Calculated properties

Crystal & Symmetry & System & Functional & Substitution energy E$_{sub}$ [eV] \\
\hline
MgNiP & P4/nmm, No. 129 & Ca$_{\mathrm{Mg}}$, substituted fraction x = 1/16 & PET-MAD-S 1.6 (machine-learned potential) & -0.65 \\